First-principles data

Ru36Al54N10 with an amorphous structure, melt-quench model by GGA-PBEsol (remark: a learned potential made the glass) → density 6.32 g/cm³